Calculated properties

Q: What does SCAN give for Ga3AlP3Sb (Amm2, No. 38) (remark: doubtful: it includes the strain energy of another functional's geometry)?
A: The enthalpy of formation is -0.39 eV per atom.